Computed values

Zr₄S₂Se₅Te (P3m1)
functional: DFT (LDA)
DOS near EF (about ±0.4 eV): 0.200 states/eV per atom

Pt4ZrSTe9 (Cm)
functional: r2SCAN+rVV10
DOS near EF (about ±0.4 eV): 0.245 states/eV per atom

Ta2Fe3Co (P63/mmc)
functional: DFT-r2SCAN
DOS near EF (about ±0.4 eV): 1.066 states/eV per atom
spin polarization near EF: -9.97 %
largest local magnetic moment (spin contribution): 1.980 μB

CuGa₄MnSe₈ (R3m), same cell size and shape as CuIn₄MnSe₈
functional: r2SCAN+rVV10
DOS near EF (about ±0.4 eV): 0.203 states/eV per atom
spin polarization near EF: 71.18 %
largest local magnetic moment (spin contribution): 4.261 μB

Ta₂CN (P-3m1)
functional: DFT-PBEsol
DOS near EF (about ±0.4 eV): 0.342 states/eV per atom

NbWS₂Se₂ (Pm)
functional: DFT-r2SCAN
DOS near EF (about ±0.4 eV): 0.346 states/eV per atom

HfTiZr₂Se₂Te₆ (P1)
functional: rVV10
DOS near EF (about ±0.4 eV): 0.364 states/eV per atom

Cu₂STe (R3m), pressurized to 3 GPa
functional: DFT-PBEsol
DOS near EF (about ±0.4 eV): 0.647 states/eV per atom

Mn₂Pd₄SiGe (Amm2), NM calculation
functional: DFT-PBEsol
DOS near EF (about ±0.4 eV): 1.151 states/eV per atom
E − EFM (FM-initialized reference): 807.3 meV per Mn atom

TaNb₂Mn₃ (I4/mmm), 67% unlike-species pairs, I4/mmm ordering
functional: MS-PBEl
DOS near EF (about ±0.4 eV): 0.324 states/eV per atom

Ba₃SrAu₂O (Cmmm)
functional: optB88-vdW
DOS near EF (about ±0.4 eV): 0.706 states/eV per atom

Ag3AuIn5Sn3 (Cm)
functional: BEEF-vdW
DOS near EF (about ±0.4 eV): 0.380 states/eV per atom

Ta₂WCo₉ (R3m)
functional: revTPSS
DOS near EF (about ±0.4 eV): 0.887 states/eV per atom

La₄PtSeS₂ (Imma), 46% unlike-species pairs, Imma ordering
functional: DFT-PBEsol
DOS near EF (about ±0.4 eV): 0.644 states/eV per atom
total-energy difference E − E(ordered P2/m): 0.509 meV atom⁻¹

Hf4NiPd7Pb4 (P-43m)
functional: DFT-r2SCAN
DOS near EF (about ±0.4 eV): 0.411 states/eV per atom

RuPN (P2₁/c)
functional: DFT-r2SCAN
DOS near EF (about ±0.4 eV): 0.309 states/eV per atom
total-energy difference E − E(ordered Pmn21): 108.4 meV atom⁻¹

W₂Mn₃Au (P6₃/mmc)
functional: DFT-PBEsol
DOS near EF (about ±0.4 eV): 1.192 states/eV per atom
spin polarization near EF: 25.26 %
shear modulus (VRH average): 73.28 GPa
VRH-averaged elastic modulus E: 203.0 GPa
elastic stiffness coefficient c11: 385.5 GPa
elastic stiffness coefficient c12: 286.6 GPa

CoNiAl12 (P-1)
functional: DFT-r2SCAN
DOS near EF (about ±0.4 eV): 0.386 states/eV per atom

V₄Pd₅Pt₃ (C2), under biaxial strain of +4.5% in the (001) plane
functional: OFR2
DOS near EF (about ±0.4 eV): 0.860 states/eV per atom

YScZr6Cu4 (Pmm2)
functional: DFT-PBEsol
remark: doubtful: it relaxed to a cell whose proportions differ from the given one's by over 8%
DOS near EF (about ±0.4 eV): 0.890 states/eV per atom
total-energy difference E − E(ordered I4mm): -1.035 meV atom⁻¹

La₂ScTe (Cmme), same cell size and shape as La₂BiTe
functional: DFT-HSE06
DOS near EF (about ±0.4 eV): 1.046 states/eV per atom

Y₂BiTe (P4/mmm)
functional: DFT-PBEsol
DOS near EF (about ±0.4 eV): 0.397 states/eV per atom
total-energy difference E − E(ordered R-3m): -4.624 meV atom⁻¹

CsMnRuO₆ (P-31m)
functional: DFT-PBEsol
DOS near EF (about ±0.4 eV): 0.416 states/eV per atom
spin polarization near EF: 17.47 %
largest local magnetic moment (spin contribution): 1.498 μB

Pb₂HfNbO₆ (P4/mmm), 33% unlike-species pairs, P4/mmm ordering
functional: DFT-PBEsol
DOS near EF (about ±0.4 eV): 0.339 states/eV per atom
total-energy difference E − E(ordered Fm-3m): -3.709 meV atom⁻¹

PbHgTe₂ (C2/m), C2/m ordering
functional: OFR2
DOS near EF (about ±0.4 eV): 0.315 states/eV per atom

Sr₃RuSe₆ (R-3c)
functional: DFT-r2SCAN
remark: doubtful: the average over energy may be far from the value at the Fermi level itself, and can even change the other way
DOS near EF (about ±0.4 eV): 0.624 states/eV per atom

GePb5C5Sn (Pmm2)
functional: DFT-r2SCAN
DOS near EF (about ±0.4 eV): 0.157 states/eV per atom

Cr₃Ir₁₃ (Amm2)
functional: r2SCAN+rVV10
DOS near EF (about ±0.4 eV): 0.849 states/eV per atom
spin polarization near EF: 12.67 %
largest local magnetic moment (spin contribution): 2.472 μB

C₄N₅S₃ (P-1), pressurized to 2 GPa
functional: r2SCAN+D3(BJ)
DOS near EF (about ±0.4 eV): 0.161 states/eV per atom

C18H12CuS12 (P-1), +1.5% biaxial strain in the (010) plane
functional: DFT (LDA)
DOS near EF (about ±0.4 eV): 0.137 states/eV per atom

Ta₂WVTe₈ (P3m1)
functional: GAM
remark: doubtful
DOS near EF (about ±0.4 eV): 0.547 states/eV per atom

SrMg2Ir4Si4 (I-42m), at 7.5 GPa
functional: DFT-r2SCAN
DOS near EF (about ±0.4 eV): 0.358 states/eV per atom